DFT results

La4SeS3 (space group Cmmm) | r2SCAN+rVV10 | unscreened plasma energy of the conduction electrons 4.17 eV | smallest eigenvalue of the unscreened plasma frequency tensor 3.69 eV | lowest-energy plasmon 11.73 eV | plasmonic FOM (−Re ε/Im ε) at 633 nm 1.5 | total solar absorptance of an opaque surface 39 % | visible transmittance T_vis at a film thickness of 10 nm 78 %